Computed values

* amorphous InGaZnO4 of low density (5.53 g/cm³), O atom (bonded to 2 Ga and 1 Zn at 1.83 to 1.92 Å), defect-free, quenched sample 2: r²SCAN with semicore states (remark: such values missed their lab check; a learned potential made the glass) C_Q (e²qQ/h) of ¹⁷O 6.00 MHz